Simulation summary

DFT-r2SCAN gives lithium chloride in P63mc, no. 186 a valence-band hole effective mass within the ab plane of 4.4 mₑ and a c-axis hole effective mass of 1.1 mₑ.
DFT-r2SCAN predicts that LiSGaF (GaSrLiF6) has a valence-band hole effective mass within the ab plane of 20 mₑ and a c-axis hole effective mass of 21 mₑ.
DFT-r2SCAN predicts that V4Y3DyO16 in C222, no. 21 has an effective mass of holes in the b direction of 3.5 mₑ, a c-axis hole effective mass of 3.5 mₑ and an a-axis hole effective mass of 7.0 mₑ.
r²SCAN+rVV10 predicts that UH4C8O6 in P-1, no. 2 has an effective mass of holes at 8° to the a-axis of 0.84 mₑ and an effective hole mass at 8 degrees from the direction perpendicular to the a–c plane of 4.2 mₑ.
r²SCAN+rVV10 predicts that C12H6Br4 in C2/c has a hole effective mass at 9° from the c axis of 7.6 mₑ, an effective mass of holes in the b direction of 8.0 mₑ and an effective mass of holes at 9° to the bc-plane normal of 34 mₑ.
r²SCAN+U gives FeGdCsO3 in P21/m, no. 11 an effective mass of holes in the b direction of 2.4 mₑ and an a-axis hole effective mass of 3.5 mₑ.
DFT-r2SCAN predicts that ZnBa2Si2O7 in C2/c, no. 15 has an effective mass of holes at 30° to the bc-plane normal of 2.0 mₑ, an effective mass of holes in the b direction of 3.2 mₑ and a hole effective mass at 30° from the c axis of 12 mₑ.
DFT-r2SCAN gives MgBa3H8 in P63mc, no. 186 a valence-band hole effective mass within the ab plane of 1.7 mₑ and a c-axis hole effective mass of 1.3 mₑ.
DFT-r2SCAN gives AlNiGd3S7 in P63, no. 173 a valence-band hole effective mass within the ab plane of 4.6 mₑ and a c-axis hole effective mass of 2.9 mₑ.
r²SCAN+rVV10 gives bismuth sulfide chloride in Pnma, no. 62 an a-axis hole effective mass of 1.2 mₑ, an effective mass of holes in the b direction of 1.6 mₑ and a c-axis hole effective mass of 1.7 mₑ.
r²SCAN+rVV10 predicts that PaCuFrS3 in Cmcm, no. 63 has an a-axis hole effective mass of 18 mₑ and a c-axis hole effective mass of 48 mₑ.
r²SCAN+U predicts that Au2NiGeO4 in P2/m, no. 10 has an effective mass of holes in the b direction of 0.32 mₑ, a m*h (11° off [10−1]) of 0.82 mₑ and an effective hole mass mh parallel to [101] of 2.5 mₑ.
DFT-r2SCAN predicts that HfScAgS4 in Imma, no. 74 has an a-axis hole effective mass of 0.33 mₑ, a c-axis hole effective mass of 0.70 mₑ and an effective mass of holes in the b direction of 1.8 mₑ.
r²SCAN+rVV10 gives (PCl4)(ICl2) in P-421m a valence-band hole effective mass within the ab plane of 18 mₑ and a c-axis hole effective mass of 12 mₑ.
r²SCAN+rVV10 predicts that Na2LaPuSe4 in P2/m has an effective mass of holes in the b direction of 37 mₑ and a c-axis hole effective mass of 42 mₑ.
r²SCAN+rVV10 predicts that aluminum monoselenide in P63/mmc, no. 194 has a valence-band hole effective mass within the ab plane of 3.2 mₑ and a c-axis hole effective mass of 0.21 mₑ.
r²SCAN+rVV10 predicts that Ga2Te3 in I41md has a valence-band hole effective mass within the ab plane of 0.48 mₑ and a c-axis hole effective mass of 1.4 mₑ. When Ga2Te3 (α, cubic, F-43m) is measured, the hole mass is 0.23 m_e.
r²SCAN+rVV10 gives ScNaRb2Br6 in I4/m, no. 87 a valence-band hole effective mass within the ab plane of 3.4 mₑ and a c-axis hole effective mass of 1.2 mₑ.
r²SCAN+U predicts that Ag2PbMnF8 in P2/m has an effective mass of holes in the b direction of 4.7 mₑ and a mh at 2° to the (001) plane normal of 13 mₑ.
r²SCAN+U predicts that CoK4O4 in P42/nmc, no. 137 has a valence-band hole effective mass within the ab plane of 26 mₑ and a c-axis hole effective mass of 35 mₑ.
r²SCAN+U+rVV10 predicts that MnSrLi2Cl8 in P-1, no. 2 has an effective mass of holes at 15° to the b-axis of 1.4 mₑ, an effective mass of holes at 16° to the bc-plane normal of 4.4 mₑ and a mh at 2° to the (001) plane normal of 47 mₑ.
r²SCAN+rVV10 predicts that Sn3Se2I2 in C2/m, no. 12 has an effective mass of holes in the b direction of 0.14 mₑ, a mh at 12° to the (001) plane normal of 0.37 mₑ and an effective mass of holes at 12° to the a-axis of 0.88 mₑ.
DFT-r2SCAN gives RuPaLi2O6 in R-3, no. 148 a valence-band hole effective mass within the ab plane of 2.8 mₑ and a c-axis hole effective mass of 3.4 mₑ.
r²SCAN+rVV10 gives HgAsP in R3m, no. 160 a valence-band hole effective mass within the ab plane of 4.3 mₑ and a c-axis hole effective mass of 0.11 mₑ.